DFT results

Calculations on Co6 Ir1 Pd1 (space group Fm-3m, No. 225) (transition: Curie) with PBE force theorem, mean field yield a mean-field Curie temperature by the force theorem of 1271 K.

Calculations on B6 Mg1 Nb1 V1 (space group P-6m2, No. 187) with r2SCAN meta-GGA yield a bulk modulus of 244 GPa.